Computed values

Compound  Space group  Case  Theory  Work function Φ [eV]
K3Zr8O8N4 (0001)  P-3m1  -  r²SCAN  2.36
holmium digallide (103)  Imma  -  r²SCAN  3.97
palladium ruthenium oxide PdRuO4  Cmmm  (201) surface plane  r²SCAN  6.19
actinium silver sulfide Ac3AgS2  Cmcm  (101) surface plane  r2SCAN+rVV10  2.45